First-principles data

Task: estimate the HSE06//r2SCAN+rVV10 result for Si(111), with one H on each top Si atom, after adsorbing 2.6 HF per nm² (1.15 nm² cell) (remark: a rebuilt layer, which a real surface needn't reach; r2SCAN+rVV10 missed its lab check on level shifts).
Answer: slab VBM vs. vacuum -5.73 eV and E_LUMO − E_vac of the slab -3.92 eV